compound; symmetry; functional; average Bader volume per Nb atom [Å3]; average Bader volume per Fe atom [Å3]; average Bader volume per Ir atom [Å3]
Nb6FeIr; Pm-3; r²SCAN; 15.8; 16.6; 23.6